Calculations on BaHfSb2O8 (P-3m1) with r²SCAN yield a volume per atom of 17.9 Å3/atom.